DFT results

When ordered Ge0.5Si5.5C (Cm) is calculated with r2SCAN+SOC, the density of states within about 0.4 eV of the Fermi level is 0.043 states/eV per atom.
When the neutral nitrogen interstitial (N(i)) in NbWGeSi3 (P4mm) (24-atom cell) is calculated with DFT (r2SCAN), the density of states within about 0.4 eV of the Fermi level is 0.305 states/eV per atom.
We ran hybrid DFT (HSE06) on the Rb2MgCl2Br2 (100) surface (I4/mmm) (10.0 Å film) and found that its surface energy is 0.18 J/m2.
We ran DFT (r2SCAN) on the (101) surface of Ba2Sr4Bi3O2 (I4/mmm) (9.9 Å film) and found that its work function is 2.86 eV.
When the ScAu8Ga2 (001) surface (C2/m) (6.5 Å film) is calculated with hybrid DFT (HSE06), the calculated band gap is 0.00 eV.
When the Au3AgIn5 (100) surface (I-4m2) (9.2 Å film) is calculated with hybrid DFT (HSE06), the work function is 4.19 eV.
When substitutional antimony on the tin site (Sb(Sn)) (7-fold site) in Pd2NiSn4 (R-3m) (1 in 16) is calculated with DFT (PBEsol), the density of states within about 0.4 eV of the Fermi level is 0.392 states/eV per atom.
When the V3Mo8 (100) surface (C2/m) (14.1 Å film) is calculated with BEEF-vdW, the work function is 4.49 eV.